formula & symmetry & system & functional & result \\
\hline
Pt2Ag & P-3m1 & (11-20) surface, 12.4 Å film & r2SCAN & mean nearest-neighbour distance 2.701 Å; height difference between the highest and lowest nuclei in the film 11.41 Å; minimum nearest-neighbour distance 2.640 Å \\
monoclinic ZnGePAs & Cc & (010) face, t_film = 11.8 Å & HSE06 & mean nearest-neighbour distance 2.347 Å; height difference between the highest and lowest nuclei in the film 10.58 Å; minimum nearest-neighbour distance 2.213 Å \\
tetragonal Y2SbTe & P4/mmm & (110) face, t_film = 9.2 Å & r2SCAN & mean nearest-neighbour distance 3.009 Å; height difference between the highest and lowest nuclei in the film 6.513 Å; minimum nearest-neighbour distance 2.918 Å \\
tetragonal V3Mo2Rh & P4/mmm & (101) face, t_film = 5.7 Å & r2SCAN & mean nearest-neighbour distance 2.458 Å; height difference between the highest and lowest nuclei in the film 4.371 Å; minimum nearest-neighbour distance 2.406 Å \\
tetragonal La3GaO & P4/mmm & (110) face, t_film = 10.7 Å & r2SCAN & mean nearest-neighbour distance 2.609 Å; height difference between the highest and lowest nuclei in the film 8.532 Å; minimum nearest-neighbour distance 2.401 Å \\
KCoCl3 & - & (10-10) film, about 12 Å thick (on the ordered crystal's own axes), with Cs for the outermost K & PBEsol & mean nearest-neighbour distance 2.580 Å; separation of the outermost nuclei along the surface normal 9.811 Å; distance from a substituted site to the nearest host atom in the film 3.397 Å \\
tetragonal TaSiP & P4/nmm & (100) face, t_film = 5.1 Å & r2SCAN & mean nearest-neighbour distance 2.505 Å; height difference between the highest and lowest nuclei in the film 3.538 Å; minimum nearest-neighbour distance 2.463 Å \\
hexagonal TiNi2 & P63/mmc & (10-10) face, t_film = 8.1 Å & r2SCAN & mean nearest-neighbour distance 2.409 Å; height difference between the highest and lowest nuclei in the film 6.943 Å; minimum nearest-neighbour distance 2.218 Å \\
MgY2Ag & P4/mmm & (110) surface, 7.8 Å film & r2SCAN & mean nearest-neighbour distance 3.109 Å; height difference between the highest and lowest nuclei in the film 5.330 Å; minimum nearest-neighbour distance 2.998 Å \\
rhombohedral ordered In0.6Al0.4Sb & R3m & (11-20) face, t_film = 6.8 Å & HSE06 & mean nearest-neighbour distance 2.725 Å; height difference between the highest and lowest nuclei in the film 5.209 Å; minimum nearest-neighbour distance 2.641 Å \\
tetragonal AgCuGa4 & P4/mmm & (101) face, t_film = 3.4 Å & r2SCAN & mean nearest-neighbour distance 2.425 Å; height difference between the highest and lowest nuclei in the film 1.124 Å; minimum nearest-neighbour distance 2.407 Å \\
SrMgPdGe2 & I-4m2 & (100) surface, 8.6 Å film & r2SCAN & mean nearest-neighbour distance 2.667 Å; height difference between the highest and lowest nuclei in the film 6.701 Å; minimum nearest-neighbour distance 2.435 Å \\
trigonal AgZnGa & P3m1 & (11-20) face, t_film = 8.8 Å & r2SCAN & mean nearest-neighbour distance 2.618 Å; height difference between the highest and lowest nuclei in the film 7.341 Å; minimum nearest-neighbour distance 2.545 Å \\
cubic HgSnBi2 & Fm-3m & (110) face, t_film = 8.1 Å & r2SCAN & mean nearest-neighbour distance 3.173 Å; height difference between the highest and lowest nuclei in the film 6.312 Å; minimum nearest-neighbour distance 3.076 Å \\
monoclinic Au3InAl & P21/m & (010) face, t_film = 4.3 Å & r2SCAN & mean nearest-neighbour distance 2.642 Å; height difference between the highest and lowest nuclei in the film 2.759 Å; minimum nearest-neighbour distance 2.582 Å \\
tetragonal CoAl3 & P42/mnm & (100) face, t_film = 6.2 Å & r2SCAN & mean nearest-neighbour distance 2.350 Å; height difference between the highest and lowest nuclei in the film 4.598 Å; minimum nearest-neighbour distance 2.293 Å \\
orthorhombic ordered Hf0.5Ti0.5Se2 & Imma & (110) face, t_film = 12.9 Å & r2SCAN & mean nearest-neighbour distance 2.529 Å; height difference between the highest and lowest nuclei in the film 11.06 Å; minimum nearest-neighbour distance 2.422 Å \\
BaPt4Si4 & I4/m & (100) surface, 8.4 Å film & r2SCAN & mean nearest-neighbour distance 2.460 Å; height difference between the highest and lowest nuclei in the film 6.996 Å; minimum nearest-neighbour distance 2.334 Å \\
Zr2Ge & - & slab cut parallel to the (100) plane, ~10 Å thick, outermost Zr replaced by Ti & PBEsol & mean nearest-neighbour distance 2.738 Å; separation of the outermost nuclei along the surface normal 7.849 Å; distance from a substituted site to the nearest host atom in the film 2.682 Å \\
monoclinic Zr2Nb2C3 & C2/m & (001) face, t_film = 10.7 Å & r2SCAN & mean nearest-neighbour distance 2.164 Å; height difference between the highest and lowest nuclei in the film 8.950 Å; minimum nearest-neighbour distance 2.028 Å \\
tetragonal TiAl8 & I4/mmm & (001) face, t_film = 3.9 Å & r2SCAN & mean nearest-neighbour distance 2.747 Å; height difference between the highest and lowest nuclei in the film 2.221 Å; minimum nearest-neighbour distance 2.731 Å \\
monoclinic YScN2 & C2/m & (010) face, t_film = 14.9 Å & r2SCAN & mean nearest-neighbour distance 2.229 Å; height difference between the highest and lowest nuclei in the film 13.41 Å; minimum nearest-neighbour distance 2.107 Å \\
tetragonal CuAu5Sn4 & I4 & (110) face, t_film = 5.9 Å & r2SCAN & mean nearest-neighbour distance 2.687 Å; height difference between the highest and lowest nuclei in the film 4.310 Å; minimum nearest-neighbour distance 2.554 Å \\
TiS5 & Cmcm & sheet, 1 layer & r²SCAN+D3(BJ) & mean nearest-neighbour distance 2.251 Å; separation of the outermost nuclei along the surface normal 4.792 Å; cell parameter a 3.351 Å; b-axis lattice constant 11.33 Å \\